KAlC2O6 (R-3) / hybrid DFT (HSE06) / calculated widest DOS gap near the Fermi level EF: 6.803 eV / calculated HOMO-LUMO gap: 6.803 eV